Calculated properties

At the HSE06 on r2SCAN geometries level, an O atom (bonded to 2 Ga and 1 Zn; 2.96 Å from the defect) at an O vacancy (charge 0; the missing O was bonded to 2 In and 2 Zn; nearest metals In at 1.8 Å, In at 2.2 Å, Zn at 2.5 Å and Zn at 2.6 Å) in amorphous InGaZnO4 of low density (5.24 g/cm³) (remark: such values missed their lab check; a learned potential made the glass) shows a ¹⁷O quadrupolar coupling constant C_Q of 4.11 MHz.